[RPBE] Hf3CN2(010) (space group Immm, #71) (remark: on (010), next to C and Hf): barrier to splitting gaseous H2 in RPBE = 0.61 eV, transition-state energy for splitting H2 in RPBE = 0.61 eV, energy of H2's fragments side by side in RPBE = 0.30 eV
[RPBE] CaPt2Zn4 (space group P42/mnm), (100) surface (remark: on (100), next to Pt): barrier to splitting gaseous H2 in RPBE = 0.56 eV, transition-state energy for splitting H2 in RPBE = 0.56 eV, energy of H2's fragments side by side in RPBE = 0.17 eV
[RPBE] YHf2N3 (space group C2/m), (10-1) surface (remark: on (10−1), next to Hf and N): barrier to splitting gaseous H2 in RPBE = 0.57 eV, transition-state energy for splitting H2 in RPBE = 0.57 eV, energy of H2's fragments side by side in RPBE = 0.22 eV
[RPBE] ScPtGe(101) (space group Pnma, #62) (remark: on (101), next to Pt and Sc): barrier to splitting gaseous H2 in RPBE = 0.38 eV, transition-state energy for splitting H2 in RPBE = 0.38 eV, energy of H2's fragments side by side in RPBE = -0.61 eV
[RPBE] FeCo5Al4(110) (space group P4/mmm, #123) (remark: on (110), nearest to Co): barrier to splitting gaseous H2 in RPBE = 0.14 eV, transition-state energy for splitting H2 in RPBE = 0.14 eV
[RPBE] Ca2Pd5Au12(10-11) (space group R-3m, #166) (remark: on (10−11), next to Pd): barrier to splitting gaseous H2 in RPBE = 0.194 eV, barrier to splitting adsorbed H2 in RPBE = 0.39 eV, transition-state energy for splitting H2 in RPBE = 0.19 eV
[RPBE] Nd3ZnN(100) (space group Pm-3m, #221) (remark: on the Nd2N side of (100), next to Nd): barrier to splitting gaseous H2 in RPBE = 0.186 eV, barrier to splitting adsorbed H2 in RPBE = 0.28 eV, transition-state energy for splitting H2 in RPBE = 0.19 eV, energy of H2's fragments side by side in RPBE = -0.90 eV
[RPBE] tetragonal CuRh2O4(101) (remark: on (101), with the saddle 0.40 eV below the gas): barrier to splitting gaseous H2 in RPBE = 0.00 eV
[RPBE] B2 NiAl(110) (space group Pm-3m, #221) (remark: on (110), next to Ni): barrier to splitting gaseous H2 in RPBE = 0.52 eV, transition-state energy for splitting H2 in RPBE = 0.52 eV
[RPBE] Sc3InS (space group Pnma), (201) surface (remark: on the In side of (201), with the saddle 0.11 eV below the gas): barrier to splitting gaseous H2 in RPBE = 0.00 eV
[RPBE] HoCr4Al8 (space group I4/mmm), (100) surface (remark: on the Al side of (100), nearest to Cr): barrier to splitting gaseous H2 in RPBE = 0.106 eV
[RPBE] NiSbSe(100) (space group P2_13, #198) (remark: on (100), next to Ni and Se): barrier to splitting gaseous H2 in RPBE = 0.937 eV, transition-state energy for splitting H2 in RPBE = 0.94 eV, energy of H2's fragments side by side in RPBE = 0.88 eV